Calculated properties

With r2SCAN+rVV10, we obtain for a C atom (bonded to 3 H and 2 Al) of intact adsorbed Al2Me6 on α-cristobalite SiO2(101) surface with 4.9 single silanol groups per nm² (adsorption density 0.61 nm⁻²) (remark: partly dissociated, with a bond stretched by over 18%) a shortest C–H bond length of 1.09 Å, a longest C-H bond distance of 1.10 Å, a shortest C–Al bond length of 2.01 Å, a longest C-Al bond distance of 2.36 Å and a height above the topmost non-hydrogen atom of the adsorbate-free surface of 2.1 Å.
With rev-vdW-DF2, we obtain for the elementary step CH2CHO* + * → CH2CH* + O* on Mo(110) a breaking C-O bond distance at the TS of 1.70 Å, an abs(ν_imag) at the TS, rigid slab of 378 1/cm, a net atomic Bader charges summed over the adsorbate in the transition state of -1.43 e and a zero-point energy contribution to the forward activation barrier of -0.08 eV.
With ωB97M-V/SMD//B3LYP-D4, we obtain for the first transition state in the aqueous cleavage of the Ge-Ge bond of GeHF2-GeH3 (a cluster model of germanium) by HF (3 further explicit waters, etchant at 1 mol/L, associative path; at this point: Ge-F forms and H transfer) a Wiberg bond index (WBI) for the Ge-Ge bond to the departing group of 0.94, an IAO atomic charge at the Ge centre of 1.13 e, an IAO charge on the leaving Ge of 0.29 e and a Ge-F Wiberg bond order (forming bond) of 0.19.
With optB88-vdW//rev-vdW-DF2, we obtain for the reaction Rh(CH3C(O)CHC(CH2)O)(acac)2* → Rh(acac)2* + CH3C(O)CHC(CH2)O* on Rh(111) precovered with 15.9 Si per nm² (1.57 nm² cell, acac: acetylacetonate) (remark: the same calculation in rev-vdW-DF2 missed its lab check on clean surfaces' barriers; the saddle has no imaginary mode on a rigid slab; the saddle is mainly another motion than the bond's breaking; it binds differently on the clean surface; the clean surface's cell may differ in width) a change in transition-state energy from the clean surface, with both energies relative to the gas of 0.03 eV.
With r2SCAN meta-GGA, we obtain for the point defect In_As in CuAu-I ordered InGaAs2 (space group P-4m2) (net magnetization 1 μB (q = +1), 0 μB (q = 0)) (remark: from an extrapolated curve; such values missed their lab check) a relaxation energy in charge state +1, from the equilibrium geometry of charge state 0 of 0.14 eV and a mean number of phonons emitted (Huang–Rhys factor) on relaxing in charge state +1 from the charge 0 geometry of 16.
Calculations on a Ga atom (neighbours O at 1.88, 1.88, 1.90 and 2.28 Å; H at 1.61 Å; nearest metal Ga at 2.97 Å; 1.61 Å from the defect) at an O vacancy holding one H (charge +1; as H on metal; the missing O was bonded to 3 Ga; nearest metals Ga at 1.8 Å, Ga at 2.2 Å, Ga at 2.4 Å, Ga at 3.3 Å and Ga at 3.5 Å) in amorphous Ga-Zn oxide (Ga:Zn = 5:1) with r2SCAN meta-GGA (remark: such values missed their lab check; a learned potential made the glass) yield a nuclear quadrupole coupling constant C_Q of ⁷¹Ga of -12.8 MHz and a quadrupolar asymmetry parameter η_Q of 0.51.
With r2SCAN+rVV10, we obtain for the reaction Si-Si + HF → Si-F + H-Si of one molecule with one Si-Si bond in amorphous Si40C44H60 (SiC:H, [H] = 42 at.%) (at one 2.47 Å bond picked for a low transition state, with the attacked Si bonded to 3 C and 1 Si, and the leaving Si to 3 C and 1 Si at angles of 101°, 110° and 119° to the bond, at the transition state) (remark: the glass is a bond-switching model; other bonds change too) a magnitude of the imaginary frequency with all other glass atoms fixed of 869 1/cm, a distance between the attacked and leaving Si atoms of 2.87 Å, a Si–F distance (attacked atom to the molecule's F) of 2.33 Å, a d(F_molecule–H_transferred) of 1.27 Å and a separation between the departing silicon and the hydrogen being transferred of 1.76 Å.
Calculations on the gas-phase reaction TaO(OH)3 → TaO(OH)2 + OH with a collision-limit estimate on PBE0-D3(BJ) (remark: not checked against measurements) yield a log10 of the upper limit to the high-pressure-limit rate constant (s⁻¹) at 200 °C of -38.2, a log10 of the upper limit to the high-pressure-limit rate constant (s⁻¹) at 300 °C of -28.3 and a log10 of the upper limit to the high-pressure-limit rate constant (s⁻¹) at 400 °C of -21.4.
With LAK on r2SCAN geometries, we obtain for an O atom (bonded to 4 In; 2.96 Å from the defect) at interstitial H (charge -1; as H on metal; nearest metals In at 1.8 Å, In at 1.9 Å, In at 3.2 Å, In at 3.3 Å and In at 3.4 Å) in amorphous In2O3 (remark: such values missed their lab check; a learned potential made the glass; usually not the lowest form at this charge; includes a lasting rearrangement of the glass) a ¹⁷O NMR quadrupolar coupling parameter C_Q of 2.43 MHz.
With r2SCAN-D4//ωB97X-D3(BJ), we obtain for the gas-phase electron-impact dissociative ionization e + IrClBr2 → IrClBr⁺ + Br + 2e (remark: not checked against measurements; a ground state's spin is unsure) a reaction threshold energy from thermochemistry at 0 K of 11.84 eV.
With LAK, we obtain for Y3Rh2Si3 (space group Cmcm) (relaxed using the r2SCAN functional, a the shortest axis and c the longest) a ρ₀λ product along a (constant mean free path approximation) of 19.3 ×10⁻¹⁶ Ω m², a ρ₀λ product along b (constant mean free path approximation) of 34.9 ×10⁻¹⁶ Ω m², a ρλ along the c axis at constant λ of 39.4 ×10⁻¹⁶ Ω m² and a ratio λ/⟨σ⟩ of mean free path to direction-averaged conductivity (constant λ) of 28.4 ×10⁻¹⁶ Ω m².
Calculations on pseudomorphic Al0.25Ga0.75N on GaN(0001) (interface 2 of the stack, GaN (000-1) (nitrogen face) to Al0.25Ga0.75N) with TASK (remark: the alloy is an ordered stand-in; not checked against measurements) yield a conduction band offset (CBM of Al0.25Ga0.75N less that of GaN) of 0.35 eV.
With r2SCAN+rVV10, we obtain for Y-doped wurtzite Al0.67Sc0.33N with Y on 8.33% of cation sites (cell and ions relaxed to zero stress, one Al28Sc16Y4N48 SQS cell, single ferroelectric domain) (remark: this method missed its lab check) a d33 piezoelectric coefficient of 27.2 pm/V, a d31 piezoelectric coefficient of -10.2 pm/V, a d15 piezoelectric coefficient of -2.9 pm/V and a substrate-clamped piezoelectric response d33,f along c of 13.34 pm/V.
With PBE0-D3(BJ)//ωB97X-D3(BJ), we obtain for gaseous Mo(O)H⁻ (quintet, anion of: hydridooxomolybdenum) (remark: a ground state's spin is unsure) an electronic energy of the S = 1 state relative to the S = 2 state of 0.27 eV.
With PBE0-D3(BJ)//ωB97X-D3(BJ), we obtain for the gas-phase dissociative electron attachment e⁻ + MoCp(NH2) → Mo(NH2) + Cp⁻ (remark: not checked against measurements; a structure keeps a stray imaginary mode) a reaction threshold energy from thermochemistry at 0 K of 2.01 eV.
Calculations on the reaction Cl* + H* → HCl(g) (recombinative desorption; both atoms leave one Ge atom) with both atoms from the first of two neighbouring top atoms that aren't dimerised (GeH-Cl and GeH-H) on otherwise H-passivated Ge(001)-2×1 surface (2.56 nm² surface cell) with r2SCAN+rVV10 (remark: this method missed its lab check on barriers) yield a ΔE‡ of 1.91 eV and a reverse barrier height with respect to the products in their adsorbed state of 0.62 eV.